{"formula": "GaN (gallium(III) nitride)", "case": "pair made of substitutional O on the N site and H in an interstitial position, Cs geometry, charge q = 0", "xc": "RPBE at r2SCAN's lattice", "mean distance from H to 2 Ga neighbours (for the defect's H) [Å]": 1.721, "mean distance from O to 2 Ga neighbours (for the defect's O) [Å]": 1.940}